Computed values

wurtzite GaN, niobium dopant on a gallium site (NbGa), charge +1, spin 1/2, about C1 symmetry, nucleus: Ga with 4 N at 1.93 to 1.96 Å, 3.28 Å from the atom with the most spin, the lower in isotropic coupling's size of 2 such / HSE06 hybrid DFT (remark: the isotropic part lacks core polarization) / ⁶⁹Ga principal hyperfine coupling constant (smallest in magnitude): 75.0 MHz / intermediate-magnitude principal value of the ⁶⁹Ga hyperfine tensor: 75.7 MHz / largest-magnitude principal value of the ⁶⁹Ga hyperfine tensor: 86.3 MHz
β-Ga2O3 (space group C2/m), Be on Ga's site next to Ca on Ga's site, charge -1, spin 1/2, on the Ga site with 4 O at a mean 1.84 Å and the Ga site with 6 O at a mean 2.00 Å, about C1 symmetry, nucleus: Ga with 6 O at 1.92 to 2.06 Å, 2.06 Å from the atom with the most spin / HSE06 hybrid DFT (remark: the isotropic part lacks core polarization) / ⁶⁹Ga principal hyperfine coupling constant (smallest in magnitude): -47.2 MHz / intermediate-magnitude principal value of the ⁶⁹Ga hyperfine tensor: -48.0 MHz / largest-magnitude principal value of the ⁶⁹Ga hyperfine tensor: -48.8 MHz